[r2SCAN-L] orthorhombic NbPtSi (Pnma), Co on the Pt site, Co doping level: 12.5%: density of states within about 0.4 eV of the Fermi level = 0.563 states/eV per atom
[LDA] tetragonal Y3RhZn2 (P4/mmm), neutral Zn-on-Y antisite defect (14-fold site), calculated in a cell of 24 atoms: density of states within about 0.4 eV of the Fermi level = 0.711 states/eV per atom
[PBEsol] orthorhombic Ti4N3 (Cmmm), Mo on the Ti site (5-fold site), 1/16 substitution: density of states within about 0.4 eV of the Fermi level = 0.483 states/eV per atom
[r²SCAN] Ba2Cu3O5 (Cmmm), neutral Cu vacancy (site 2 of 2), 50-atom cell: density of states within about 0.4 eV of the Fermi level = 0.262 states/eV per atom
[SOGGA11] tetragonal Pd9Ni2Te (P4/mmm), Pt on the Pd site (site 2 of 4), 1/18 substitution: density of states within about 0.4 eV of the Fermi level = 1.419 states/eV per atom, spin polarisation near the Fermi level = -27.60 %, net spin moment of the cell = 4.89 μB, largest spin moment on one atom = 0.717 μB
[MS1] Pd7ZnAs2Te2 (I4/mmm), Bi substituting for As, 1 in 4: density of states within about 0.4 eV of the Fermi level = 0.420 states/eV per atom
[PBEsol] ScRu6P4 (P-6m2), neutral P vacancy (9-fold site), 33-atom cell: density of states within about 0.4 eV of the Fermi level = 0.673 states/eV per atom
[LDA] tetragonal Ta3V4Sn (P4/mmm), neutral vanadium-on-Ta antisite defect (site 1 of 3), calculated in a cell of 32 atoms: density of states within about 0.4 eV of the Fermi level = 1.191 states/eV per atom
[r²SCAN] triclinic LaZnGa3 (P-1), neutral missing Ga atom (5-fold site), calculated in a cell of 30 atoms: density of states within about 0.4 eV of the Fermi level = 0.337 states/eV per atom
[r²SCAN] tetragonal TaRh2Ga (P4/mmm): density of states within about 0.4 eV of the Fermi level = 0.453 states/eV per atom
[mBEEF] tetragonal Ta2Nb2Mn (I4/mmm), W on the Ta site, 1/10 substitution: density of states within about 0.4 eV of the Fermi level = 0.793 states/eV per atom
[mBEEF] Fe3Ir (Fm-3m), neutral Ir vacancy, 32-atom cell: density of states within about 0.4 eV of the Fermi level = 0.664 states/eV per atom, spin polarisation near the Fermi level = -28.97 %, net spin moment of the cell = 74.77 μB, largest spin moment on one atom = 3.093 μB
[r2SCAN+SOC] cubic ZrNbAl4 (F-43m): density of states within about 0.4 eV of the Fermi level = 0.395 states/eV per atom
[HSE06] RuNiCu (P3m1): density of states within about 0.4 eV of the Fermi level = 0.710 states/eV per atom
[r²SCAN] orthorhombic Ta3Nb2Pt (Cmmm): density of states within about 0.4 eV of the Fermi level = 0.759 states/eV per atom
[GAM] monoclinic La6PtSe5 (C2/m): density of states within about 0.4 eV of the Fermi level = 1.231 states/eV per atom
[r²SCAN] orthorhombic La4Pt3Ni (Pmm2), Pd on the Ni site, 1/4 substitution: density of states within about 0.4 eV of the Fermi level = 0.728 states/eV per atom
[PBEsol] Sr2FeNiO6 (Fm-3m), neutral Fe vacancy, 40-atom cell: density of states within about 0.4 eV of the Fermi level = 0.637 states/eV per atom, spin polarisation near the Fermi level = -40.35 %, largest spin moment on one atom = 2.410 μB
[PBEsol] YNiAl4 (P21/m): density of states within about 0.4 eV of the Fermi level = 0.313 states/eV per atom
[TM] trigonal Ti4Sn2CP (P-3m1), N on the C site, 1/4 substitution: density of states within about 0.4 eV of the Fermi level = 0.616 states/eV per atom
[LDA] Hf3VN4 (R-3m), W substituting for Hf (site 1 of 3), 5.56% W: density of states within about 0.4 eV of the Fermi level = 0.417 states/eV per atom
[r²SCAN] tetragonal Hf3RhCo2 (P4/mmm): density of states within about 0.4 eV of the Fermi level = 0.591 states/eV per atom, spin polarisation near the Fermi level = 39.30 %
[GFN1-xTB (tight binding)] GeSi8C3 (Pmm2): density of states within about 0.4 eV of the Fermi level = 0.182 states/eV per atom
[AM05] tetragonal Ta2Si (I4/mcm): density of states within about 0.4 eV of the Fermi level = 0.589 states/eV per atom
[r2SCAN+SOC] rhombohedral Rb4PtAs2 (R-3m), Te on the As site, 1/8 substitution: density of states within about 0.4 eV of the Fermi level = 0.614 states/eV per atom
[PBEsol] tetragonal YRhBC (P4/nmm), neutral missing Rh atom, calculated in a cell of 32 atoms: density of states within about 0.4 eV of the Fermi level = 0.375 states/eV per atom
[r²SCAN] orthorhombic NbIr (Pmma), Zr on the Nb site (site 1 of 2), 1/12 substitution: density of states within about 0.4 eV of the Fermi level = 0.832 states/eV per atom
[HSE06] yuanjiangite (AuSn), Li on the Au site, 1/16 substitution (remark: doubtful): density of states within about 0.4 eV of the Fermi level = 0.273 states/eV per atom
[optB88-vdW] MgLa2Zn4In3 (C222): density of states within about 0.4 eV of the Fermi level = 0.414 states/eV per atom
[rev-vdW-DF2] tetragonal TaMo2C2 (P4/mbm): density of states within about 0.4 eV of the Fermi level = 0.576 states/eV per atom
[LAK] orthorhombic PdAu2Ag5 (Pbam): density of states within about 0.4 eV of the Fermi level = 0.268 states/eV per atom
[LDA] monoclinic MnCoPtNi6 (Cm): density of states within about 0.4 eV of the Fermi level = 1.476 states/eV per atom, spin polarisation near the Fermi level = -26.69 %, largest spin moment on one atom = 2.937 μB